Cr4Ti5GeO18 [P-1]; HSEsol; theoretical direct band gap: 3.36 eV; theoretical band gap including spin-orbit coupling: 3.34 eV; calculated density: 4.87 g/cm^3; formation energy ΔE<sub>cp</sub> relative to the most competing phases: 25 meV per atom